We ran r2SCAN+rVV10 on Pd2NbYSe5 in P3 and found that its ΔHf is -1.0 eV per atom.